DFT results

hexagonal lithium cadmium borate by hybrid DFT (HSE06) → formation energy -2.04 eV per atom
rhodium aluminum silicide Rh₂AlSi₂ in P-3m1, no. 164, element: Rh by DFT (r2SCAN) → average Rh 3d5/2 screening shift 0.53 eV
hexagonal antiperovskite Ba₃NSb by r2SCAN+rVV10 → net spin moment 0.00 μB/atom
indium niobium chloride InNbCl₆ in P312, no. 149 by r2SCAN+rVV10 with independent particles and HSE06's gap → ε∞ (IPA) 10.96, variation of the optical absorption onset with polarisation 0.06 eV, photovoltaic efficiency limit for an absorber thickness of 500 nm 26.0 %, abs. coeff. (589 nm) 12.57 per μm
Cd2GeSe4 in I-4 by r2SCAN, of the electrons alone, at long wavelengths → Δn 0.027, refr. index 2.663
barium magnesium selenide BaMg₂Se₃ in Cmc2₁, no. 36 by DFT (r2SCAN) → εs 8.3
ZrSnSe2S2 in P-3m1, temperature: 300 by r2SCAN+rVV10 → maximum over directions of the lattice thermal conductivity (LTC) at room temperature using r²SCAN with a dispersion correction 11.8 W/m-K, κL (avg., isotopically pure, 300 K, r2SCAN-BTE) 8.41 W/m-K, four-phonon (4ph) share of scattering among the phonons responsible for heat transport at room temperature from the Peierls–Boltzmann equation in r2SCAN 6 %, κ-weighted median phonon MFP (r2SCAN, BTE, 300 K) 55.4 nm
rubidium sodium germanide Rb₃NaGe₄ in Cmcm, no. 63, temperature: 300 by DFT (r2SCAN) → four-phonon (4ph) share of scattering among the phonons responsible for heat transport at room temperature from the Peierls–Boltzmann equation in r2SCAN 16 %, κ-weighted median phonon MFP (r2SCAN, BTE, 300 K) 2.6 nm
BaAg2S2 in P-3m1 by DFT (r2SCAN) → hole effective mass in the heaviest direction 1.29 m0, VB1–VB2 splitting at the VBM 0.00 eV, smallest splitting between the lowest and next conduction bands near the conduction band minimum 1.62 eV, smallest separation ΔE_min to the next band for near-edge hole states 0.00 eV
ZrRhSb in F-43m by r2SCAN+rVV10 → minimum optical phonon frequency at q = 0 187 cm-1, highest zone-centre vibrational frequency including the LO shift 250 cm-1, mean polar phonon frequency 208 cm-1
HgNbTe2 in P-6m2 by r2SCAN+rVV10 → ρ 7.98 g/cc, E_compound − E_competing phases 42 meV per atom, cohesion energy 3.50 eV per atom, Fermi-level density of states 0.28 per eV per atom
potassium niobium sulfide KNbS₂ in P6₃/mmc, no. 194 by HSE06 with spin-orbit coupling → Eg,dir − Eg (HSE06+SOC) 0.22 eV, decrease in the HSE06 bandgap on including SOC 0.00 eV
LuCl₃ (lutetium chloride) in P6₃/m, no. 176 by r2SCAN+rVV10 → formation energy -2.58 eV per atom [measured: LuCl3 (C2/m): formation enthalpy = -226 kcal/mol, or -2.45 eV/atom (298 K, critical evaluation of experiments)]
Zr-Os compound Zr₅Os in Cmcm, no. 63 by r2SCAN+rVV10 → formation energy -0.13 eV per atom
Na7TaAs4 in Pmn21 by r2SCAN+rVV10 → net spin moment 0.00 μB/atom
K-Na-Tm-Pb compound KNaTm₂Pb₄ in P4/mmm, no. 123 by DFT (r2SCAN) (remark: 4f moments left out) → max. atomic moment 0.11 Bohr magnetons, magnetic polarization J 0.01 T, Fermi-level spin polarization magnitude 0.0 %, FM stabilisation energy against the most favourable competing order 9 meV per magnetic atom